{"compound": "In3La5 (101) surface", "space_group": "I4/mcm", "system": "thickness t = 11.0 Å", "method": "HISS", "density of states within about 0.2 eV of the Fermi level [states/eV per atom]": 0.765}
{"compound": "W2Mo", "space_group": "Cmcm", "system": "(010) surface, 13.3 Å film", "method": "mTASK", "density of states within about 0.2 eV of the Fermi level [states/eV per atom]": 0.546}
{"compound": "Co2TaTi", "space_group": "P4/mmm", "method": "LDA", "density of states within about 0.2 eV of the Fermi level [states/eV per atom]": 0.774, "mean Fermi velocity [10⁵ m/s]": 3.086}
{"compound": "Ni6SbTe2 (100) surface", "space_group": "I4mm", "system": "thickness t = 7.5 Å", "method": "HSE12", "density of states within about 0.2 eV of the Fermi level [states/eV per atom]": 0.376}
{"compound": "GaPt2Y", "system": "(10-10) thin film, around 11 Å in thickness, indices relative to the ordered structure's axes, outermost Pt exchanged for Au", "method": "PBEsol", "density of states within about 0.2 eV of the Fermi level [states/eV per atom]": 0.553}
{"compound": "Zn3Ag3Mg", "system": "(0001) thin film, around 9 Å in thickness, indices relative to the ordered structure's axes, outermost Ag exchanged for Au", "method": "r2SCAN", "density of states within about 0.2 eV of the Fermi level [states/eV per atom]": 0.343}
{"compound": "AlMo2Ti (110) surface", "space_group": "F-43m", "system": "thickness t = 4.4 Å", "method": "vdW-DF-cx", "density of states within about 0.2 eV of the Fermi level [states/eV per atom]": 1.024}
{"compound": "Al3IrLa", "system": "(100) thin film, ca. 9 Å thick, outermost aluminum exchanged for gallium", "method": "PBEsol", "remark": "doubtful", "density of states within about 0.2 eV of the Fermi level [states/eV per atom]": 0.618}
{"compound": "Hf2CN", "space_group": "P4/nmm", "system": "(100) surface, 8.0 Å film", "method": "HSE03+SOC", "density of states within about 0.2 eV of the Fermi level [states/eV per atom]": 0.329}
{"compound": "PdLaSb2 (100) surface", "space_group": "P4/nmm", "system": "thickness t = 9.0 Å", "method": "r2SCAN", "density of states within about 0.2 eV of the Fermi level [states/eV per atom]": 0.663}
{"compound": "Y2PTe (11-20) surface", "space_group": "R-3m", "system": "thickness t = 6.1 Å", "method": "LDA", "remark": "doubtful", "density of states within about 0.2 eV of the Fermi level [states/eV per atom]": 0.485}
{"compound": "RuTa2 (101) surface", "space_group": "P4/mmm", "system": "thickness t = 12.1 Å", "method": "AM05", "density of states within about 0.2 eV of the Fermi level [states/eV per atom]": 0.948}
{"compound": "In2Sc4O", "space_group": "I4/mmm", "method": "v2-sregTM", "density of states within about 0.2 eV of the Fermi level [states/eV per atom]": 0.544}
{"compound": "ordered ZrSb0.5P0.5 (11-20) surface", "space_group": "P63/mmc", "system": "thickness t = 7.6 Å", "method": "BEEF-vdW", "density of states within about 0.2 eV of the Fermi level [states/eV per atom]": 0.599}
{"compound": "Pd6Y2Sb3 (10-10) surface", "space_group": "P-62m", "system": "thickness t = 6.6 Å", "method": "TM", "density of states within about 0.2 eV of the Fermi level [states/eV per atom]": 0.763}
{"compound": "PtCa2As2", "system": "(001) thin film, around 10 Å in thickness, indices relative to the ordered structure's axes, outermost As exchanged for Sb", "method": "SG4", "density of states within about 0.2 eV of the Fermi level [states/eV per atom]": 0.500}